First-principles data

r²SCAN run on BaSr₃Pt₈ in R3m, No. 160 finished: optical reflectivity R at 450 nm = 47 %, optical reflectivity R at 550 nm = 62 %, optical reflectivity R at 633 nm = 63 %, optical reflectivity R at 650 nm = 63 %
r²SCAN run on Ba₃Sr₄Au₂ in C2/m, No. 12 finished: net μ_spin (SOC) = 0.50 μB per formula unit
r²SCAN run on Li₃MnCr₂S₆ in C2/m, No. 12 finished: ΔEf = -1.23 eV atom⁻¹
r2SCAN+rVV10 run on Tl₂PbI₄ in C2/m, No. 12 finished: calculated VBM–CBM gap = 2.07 eV
r2SCAN+rVV10 run on Mg3SnTe4 in P2/c finished: Sn 5s orbital occupancy per atom = 1.9, tin 5s band centre (filled states only, valence band top at zero) = -5.95 eV, Sn 5p orbital occupancy per atom = 1.9, Te 5s orbital occupancy per atom = 1.8, tellurium 5s band centre (filled states only, valence band top at zero) = -11.27 eV, Te 5p orbital occupancy per atom = 5.1
r2SCAN+rVV10 run on Zn₂Sn₂SbAs₃ in C2, No. 5 finished: elastic stiffness C46 = 0.0 GPa
r2SCAN+rVV10 run on NiVSe₃ in Ama2, No. 40 finished: Vzz(Ni) = -2.75 ×10²¹ V/m², (Vxx − Vyy)/Vzz at the Ni site = 0.36, abs(CQ) for Ni = 10.8 MHz, highest ν_NQR(Ni) = 5.51 MHz, Vzz(V) = -1.17 ×10²¹ V/m², (Vxx − Vyy)/Vzz at the V site = 0.70
r²SCAN run on Sc₂HfZn₃ in P4/mmm, No. 123 finished: optical reflectivity R at 450 nm = 48 %, optical reflectivity R at 550 nm = 53 %, optical reflectivity R at 633 nm = 52 %, optical reflectivity R at 650 nm = 52 %
r²SCAN run on La₂Ni₄AgSn₃ in P4̄m2, No. 115 finished: volume-specific absorption cross-section σ_abs/V of a small sphere in H₂O (400–700 nm) = 22 μm²/μm³, volume-specific absorption cross-section σ_abs/V of a small sphere in H₂O (700–1350 nm) = 6.9 μm²/μm³
r2SCAN+rVV10 run on Ca₃In₅Br₁₂ in P6̄2m, No. 189 finished: interband contribution to ε2 at 0.5 eV = 8.3, interband contribution to ε2 at 0.75 eV = 1.6, interband contribution to ε2 at 1 eV = 0.56, interband contribution to ε2 at 1.25 eV = 0.17, interband contribution to ε2 at 1.5 eV = 0.09, interband contribution to ε2 at 2 eV = 0.26
r²SCAN run on LiBaAlF6 in P21/c finished: ΔEf = -3.88 eV atom⁻¹
r²SCAN run on Fe₅Ni₂ in I4/mmm, No. 139 finished: Vzz(Ni) = -5.17 ×10²¹ V/m², (Vxx − Vyy)/Vzz at the Ni site = 0.00, abs(CQ) for Ni = 20.2 MHz, highest ν_NQR(Ni) = 10.1 MHz
HSE06 run on LaMnFeO₅ in Pbam, No. 55 finished: magnitude of the largest Fe magnetic moment within atomic spheres = 3.92 Bohr magnetons, magnitude of the largest Mn magnetic moment within atomic spheres = 2.59 Bohr magnetons, magnitude of the largest O magnetic moment within atomic spheres = 0.24 Bohr magnetons
HSE06 run on In₂VO₅ in Pna2₁, No. 33 finished: calculated minimum direct band gap = 2.52 eV
r2SCAN+rVV10 run on C6H8Cl2N4O8 in P21/c finished: distance to the convex hull = 771 meV/atom, E_coh per atom = 4.04 eV atom⁻¹, calculated density = 2.03 g/cm^3
r2SCAN+rVV10 run on MgCdIn₄Se₈ in R3m, No. 160 finished: Vzz(Mg) = -0.013 ×10²¹ V/m², (Vxx − Vyy)/Vzz at the Mg site = 0.00, abs(CQ) for Mg = 0.063 MHz, highest ν_NQR(Mg) = 0.019 MHz, Vzz(Cd) = 4.00 ×10²¹ V/m², (Vxx − Vyy)/Vzz at the Cd site = 0.00